{"compound": "CsCl-type CsI(110) surface", "system": "t_film = 9.6 Å", "expt.": "CsI (Pm-3m): electron affinity 0.1 eV", "method": "rSCAN", "electron affinity χ [eV]": 1.18}
{"compound": "KO4Cl", "system": "(001) film, thickness: approx. 7 Å", "method": "HSE06@PBE", "electron affinity χ [eV]": 1.41}
{"compound": "Cd2AsCl(11-20) surface", "space_group": "P3m1, no. 156", "system": "t_film = 6.6 Å", "method": "r²SCAN", "electron affinity χ [eV]": 4.13}
{"compound": "ScSbSeTe2", "system": "sheet", "method": "PBE", "remark": "doubtful", "electron affinity χ [eV]": 4.97}
{"compound": "Ag2Se(100) surface", "space_group": "P212121, no. 19", "system": "t_film = 4.5 Å", "method": "PBEsol", "electron affinity χ [eV]": 4.23}
{"compound": "In3PAs2(11-20) surface", "space_group": "P3m1, no. 156", "system": "t_film = 4.3 Å", "method": "LDA", "electron affinity χ [eV]": 3.73}
{"compound": "zinc-blende AlP(110) surface", "system": "t_film = 17.4 Å", "method": "PBE+D3(BJ)", "electron affinity χ [eV]": 4.48}
{"compound": "GeSe2", "space_group": "Fdd2", "system": "(100) surface, 9.8 Å film", "method": "revTPSS", "electron affinity χ [eV]": 4.24}
{"compound": "Ga2NP", "space_group": "P3m1", "system": "(11-20) surface, 3.6 Å film", "method": "optB88-vdW", "electron affinity χ [eV]": 3.40}
{"compound": "GaAl2N3(010) surface", "space_group": "Imm2, no. 44", "system": "t_film = 9.4 Å", "method": "PBEsol", "electron affinity χ [eV]": 3.48}
{"compound": "LaBO3", "system": "(010) film, ca. 8 Å thick, outermost oxygen exchanged for selenium", "method": "WC", "electron affinity χ [eV]": 3.31}
{"compound": "AlTaO4", "space_group": "Pbcn", "system": "(010) surface, 11.3 Å film", "method": "PBE", "electron affinity χ [eV]": 3.68}
{"compound": "Zn2STe(11-20) surface", "space_group": "R3m, no. 160", "system": "t_film = 6.2 Å", "method": "PBE", "electron affinity χ [eV]": 3.68}
{"compound": "SnGe4Se2Te3(010) surface", "space_group": "Cm, no. 8", "system": "t_film = 8.2 Å", "method": "LDA", "electron affinity χ [eV]": 4.26}
{"compound": "zinc-blende TiC(110) surface", "space_group": "F-43m, no. 216", "system": "t_film = 8.3 Å", "method": "PBE", "electron affinity χ [eV]": 3.33}
{"compound": "MgO(110) surface", "space_group": "Fm-3m, no. 225", "system": "t_film = 9.0 Å", "expt.": "MgO (Fm-3m): electron affinity 1.2 eV", "method": "revTPSS", "electron affinity χ [eV]": 2.44}